First-principles data

r2SCAN+rVV10 with independent particles and HSE06's gap, at long wavelengths gives tetragonal Al₂GeSe (I-42d) (gap: HSE06, wavelength: 589, thickness: 500) an independent-particle refractive index in the long-wavelength limit of 3.00 and a static birefringence Δn (IPA) of 0.045.